First-principles data

HSE06 on r²SCAN geometries run on glassy InGaZnO4, O atom (bonded to 1 Ga and 3 Zn; 3.30 Å from the defect) at an O vacancy (charge 0; the missing O was bonded to 1 Ga and 2 Zn; nearest metals Ga at 1.5 Å, Zn at 1.5 Å, Zn at 2.2 Å, Ga at 3.2 Å and Ga at 3.6 Å) (remark: such values missed their lab check; a learned potential made the glass) finished: ¹⁷O NMR quadrupolar coupling parameter C_Q = -3.34 MHz